DFT results

Formula, System, Functional, Nearest surface Ir distance from adsorbate O [Å], O–H bond length in the adsorbate [Å]
OH on O/Ir(111) at an O precoverage of 7.8 atoms/nm², supercell area of 1.03 nm², rev-vdW-DF2, 1.97, 0.98